{"compound": "MnP-type palladium monogermanide", "method": "HISS", "density of states within about 0.2 eV of the Fermi energy [states/eV per atom]": 0.186}
{"compound": "TiAgIn", "space_group": "C2/m", "system": "(001) surface, 9.6 Å film", "method": "LDA", "remark": "doubtful: a label or description may not fit the structure that was computed", "density of states within about 0.2 eV of the Fermi energy [states/eV per atom]": 0.979, "spin polarization P close to the Fermi level [%]": -6.95, "maximum site-projected spin moment [μ_B]": 0.847}
{"compound": "MnIr4", "space_group": "I4/m", "system": "(001) surface, 5.7 Å film", "method": "HSE06", "remark": "not the ground state", "density of states within about 0.2 eV of the Fermi energy [states/eV per atom]": 0.705, "spin polarization P close to the Fermi level [%]": 11.71, "maximum site-projected spin moment [μ_B]": 4.444}
{"compound": "ZnAuPd2", "space_group": "Fm-3m", "method": "PBEsol", "density of states within about 0.2 eV of the Fermi energy [states/eV per atom]": 0.270, "Fermi-surface average of v_F [10⁵ m/s]": 7.530}
{"compound": "GaFeMn2", "system": "(110)-oriented film, thickness ≈ 8 Å, Al substituted for the outermost Ga", "method": "HSE06", "density of states within about 0.2 eV of the Fermi energy [states/eV per atom]": 0.261, "spin polarization P close to the Fermi level [%]": -17.25, "maximum site-projected spin moment [μ_B]": 3.936}
{"compound": "NiCu3", "space_group": "P-6m2", "system": "(11-20) surface, 5.0 Å film", "method": "PBEsol", "density of states within about 0.2 eV of the Fermi energy [states/eV per atom]": 0.730, "spin polarization P close to the Fermi level [%]": -44.12, "maximum site-projected spin moment [μ_B]": 0.459}
{"compound": "beta-uranium disilicide", "space_group": "P6/mmm", "method": "PBEsol+SOC", "density of states within about 0.2 eV of the Fermi energy [states/eV per atom]": 1.797, "maximum site-projected spin moment [μ_B]": 0.917, "magnitude of the largest atomic orbital magnetic moment [μ_B]": 1.343}
{"compound": "InAuMgCa(110) surface", "space_group": "C2/m", "system": "d_slab = 4.1 Å", "method": "HSE12s+SOC", "remark": "doubtful", "density of states within about 0.2 eV of the Fermi energy [states/eV per atom]": 0.656}
{"compound": "CaLaCuGa", "space_group": "F-43m", "system": "(110) surface, 7.7 Å film", "method": "r2SCAN", "density of states within about 0.2 eV of the Fermi energy [states/eV per atom]": 0.671}
{"compound": "Pd2SrGe2", "space_group": "I4/mmm", "method": "r2SCAN+rVV10", "density of states within about 0.2 eV of the Fermi energy [states/eV per atom]": 0.522}
{"compound": "MnFe3Co2", "space_group": "Cmmm", "system": "(100) surface, 7.9 Å film", "method": "SOGGA", "density of states within about 0.2 eV of the Fermi energy [states/eV per atom]": 1.021, "spin polarization P close to the Fermi level [%]": -31.27, "maximum site-projected spin moment [μ_B]": 3.426}
{"compound": "Ni3Co(11-20) surface", "space_group": "P-6m2", "system": "d_slab = 3.7 Å", "method": "PBEsol", "density of states within about 0.2 eV of the Fermi energy [states/eV per atom]": 1.703, "spin polarization P close to the Fermi level [%]": -80.07, "maximum site-projected spin moment [μ_B]": 1.973}
{"compound": "Y2Pd2Cu3", "space_group": "C2/m", "system": "(110) surface, 7.7 Å film", "method": "PBEsol", "density of states within about 0.2 eV of the Fermi energy [states/eV per atom]": 0.582}
{"compound": "Pt4AgZn5", "space_group": "P4/mmm", "system": "(110) surface, 8.0 Å film", "method": "LDA", "density of states within about 0.2 eV of the Fermi energy [states/eV per atom]": 0.382}
{"compound": "PtNb2S4Se2", "space_group": "C2/m", "system": "sheet, 2 layers", "method": "r2SCAN+D3(BJ)", "density of states within about 0.2 eV of the Fermi energy [states/eV per atom]": 0.166}
{"compound": "PtRhScY(110) surface", "space_group": "P4mm", "system": "d_slab = 7.0 Å", "method": "HSE12s", "remark": "doubtful", "density of states within about 0.2 eV of the Fermi energy [states/eV per atom]": 0.575}